DFT results

Calculations on a free-standing (101) film of 6 cation layers cut from tetragonal (P42/nmc) ZrO2 (indexed on a 3.6 × 3.6 × 5.2 Å cell, with 2 H2O taken up on each face, doped with 2 La for Zr and 1 O vacancy per 45 Å² cell, dopants in the middle layers) with r²SCAN on r²SCAN+rVV10 geometries (remark: not checked against measurements; sensitive to the arrangement of H) yield an unsigned change in vacuum-level step relative to the undoped film of 0.19 eV.